Simulation summary

Task: estimate the r²SCAN result for an O atom (bonded to 2 In and 1 Zn; 2.56 Å from the defect) at an O vacancy (charge 0; the missing O was bonded to 1 In, 1 Ga and 1 Zn; nearest metals Ga at 1.4 Å, Zn at 1.8 Å, In at 2.2 Å, Zn at 3.0 Å and In at 3.5 Å) in a-InGaZnO$_4$ at a low density of 5.24 g/cm³ (remark: not checked against measurements; a learned potential made the glass; with the core hole its sign may differ).
Answer: O 1s binding energy shift in the initial-state approximation, relative to the O mean in the pristine film 0.15 eV and defect-induced initial-state shift in the O 1s binding energy of the same atom 0.14 eV